DFT results

crystal	symmetry	system	method	result
monoclinic CaGe5P6Se17S	Pc	-	r2SCAN+rVV10	shear modulus 14 GPa; Young's modulus 36 GPa
monoclinic BaNd2MnSeS4	C2/m	-	r²SCAN	volume 24.6 Å³/atom
orthorhombic FeNiB2	Pmc21	-	revTPSS	formation energy -0.38 eV/atom
beta-Ge3N4	P63/m	-	r²SCAN	lattice thermal conductivity in its best direction at 300 K by the Boltzmann equation in r2SCAN 104.31 W/(m K)
monoclinic Hg2GaTe3Br	P21	temperature: 300	r2SCAN+rVV10	lattice thermal conductivity in its best direction at 300 K by the Boltzmann equation in r2SCAN 0.49 W/(m K); mean lattice thermal conductivity with one isotope of each element at 300 K by the Boltzmann equation in r2SCAN 0.40 W/(m K); share of the heat-carrying phonons' scattering that is by four-phonon collisions at 300 K by the Boltzmann equation in r2SCAN 26.6 %; free path beyond which half of the heat is carried at 300 K by the Boltzmann equation in r2SCAN 24.1 nm; lattice thermal conductivity along a at 300 K by the Boltzmann equation in r2SCAN 0.42 W/(m K); lattice thermal conductivity along b at 300 K by the Boltzmann equation in r2SCAN 0.36 W/(m K)
Ba3GeTe5	Pnma	-	r2SCAN+rVV10	volume 37.6 Å³/atom
hexagonal Li4PdPt	P6/mmm	-	GGA-PBEsol	formation energy -0.41 eV/atom
cubic IrSi2	Fm-3m	-	r²SCAN	density 9.02 g/cm³; energy above competing phases 58 meV/atom; cohesive energy 6.01 eV/atom; states at Fermi level 0.31 per eV per atom